| compound | space group | case | method | θ_D from elastic constants [K] |
|---|---|---|---|---|
| rhombohedral B2AsSb | R3m, no. 160 | in the B2PSb lattice | PBEsol | 568.2 |
| monoclinic LaInSe2 | Pm, no. 6 | - | PET-OMat-S (machine-learned potential) | 238.3 |